First-principles data

crystal	symmetry	functional	remark	total magnetic moment per area of an isolated single layer [μB per nm²]
samarium oxybromide	No. 129	optB86b-vdW	4f moments left out	0
ErHCl	No. 166	rev-vdW-DF2	4f moments left out	0